Simulation summary

crystal  symmetry  theory  result  measured
SrVO3  P4/mbm  r2SCAN+U  calculated minimum vertical gap between the valence and conduction bands 0.17 eV  -
TcGd3O7  Cmcm, orthorhombic  DFT-HSE06  calculated minimum vertical gap between the valence and conduction bands 1.72 eV  -
Sb4SiSe8  F-43m, cubic  DFT-HSE06  calculated minimum vertical gap between the valence and conduction bands 1.61 eV  -
Ca2NF (calcium nitride fluoride)  R-3m, rhombohedral  DFT-HSE06  calculated minimum vertical gap between the valence and conduction bands 3.10 eV  -
BeCaO2  I-42d, tetragonal  DFT-HSE06  calculated minimum vertical gap between the valence and conduction bands 6.74 eV  -
GaAcO3  Pm-3m, cubic  DFT-HSE06  calculated minimum vertical gap between the valence and conduction bands 5.04 eV  -
Ba3RuO6  P21/c  DFT-HSE06  calculated minimum vertical gap between the valence and conduction bands 1.33 eV  -
Ruddlesden-Popper Mn2Sr3O7  -  DFT-r2SCAN  calculated minimum vertical gap between the valence and conduction bands 1.14 eV  -
HgCu2GeSe2S2  C2, monoclinic  DFT-HSE06  calculated minimum vertical gap between the valence and conduction bands 0.79 eV; calculated band gap including spin-orbit coupling 0.77 eV  -
SnZnCu2TeSe3  Cm, monoclinic  HSEsol  calculated minimum vertical gap between the valence and conduction bands 0.57 eV; calculated band gap including spin-orbit coupling 0.48 eV; density 5.88 g cm⁻³; energy above the convex hull of competing phases 18 meV atom⁻¹  -
KSb2Se4  P-1, triclinic  DFT-HSE06  calculated minimum vertical gap between the valence and conduction bands 2.15 eV; calculated band gap including spin-orbit coupling 1.76 eV  -
TiO(SO4) (titanium(IV) oxysulfate)  P2_12_12_1, orthorhombic  DFT-r2SCAN  calculated minimum vertical gap between the valence and conduction bands 3.13 eV  -
tetragonal ScKRb2F6  -  DFT-HSE06  calculated minimum vertical gap between the valence and conduction bands 8.88 eV  -
ZrS3  P21/m  DFT-HSE06  calculated minimum vertical gap between the valence and conduction bands 2.07 eV; calculated band gap including spin-orbit coupling 1.93 eV  smallest direct gap 2.57 eV (ZrSe3 type, single crystal, E perpendicular to b, optical absorption), optical gap 2.2 eV (ZrSe3 type, optical absorption)
HfO2 (hafnium dioxide)  P4_2/nmc, tetragonal  DFT-HSE06  calculated minimum vertical gap between the valence and conduction bands 6.45 eV  HfO2 (phase not stated): smallest direct gap 5.9 eV
CuNbO3F  P-1  DFT-HSE06  calculated minimum vertical gap between the valence and conduction bands 4.20 eV  -